the learned potential PET-MAD, at its own relaxed structure and not DFT's run on KInSb2 (I4/mmm) finished: volume after relaxation with a machine-learning potential only = 34.35 Å3/atom, formation energy E_f from a purely MLIP-based relaxation = -0.276 eV atom⁻¹, MLIP E_hull (MLIP-relaxed structure) = 172 meV per atom
the learned potential PET-OMATPES, at its own relaxed structure and not DFT's run on Li2V8O5N5 (#156) finished: volume after relaxation with a machine-learning potential only = 8.40 Å3/atom, formation energy E_f from a purely MLIP-based relaxation = -1.872 eV atom⁻¹, MLIP E_hull (MLIP-relaxed structure) = 44 meV per atom
a learned potential, which relaxed it where DFT didn't run on BaPdPtZn3 (#187) finished: volume after relaxation with a machine-learning potential only = 19.30 Å3/atom, formation energy E_f from a purely MLIP-based relaxation = -0.540 eV atom⁻¹, MLIP E_hull (MLIP-relaxed structure) = 40 meV per atom
the learned potential PET-MAD, at its own relaxed structure and not DFT's run on CsAgThSeCl4 (Ima2) finished: volume after relaxation with a machine-learning potential only = 29.71 Å3/atom, formation energy E_f from a purely MLIP-based relaxation = -1.954 eV atom⁻¹, MLIP E_hull (MLIP-relaxed structure) = 79 meV per atom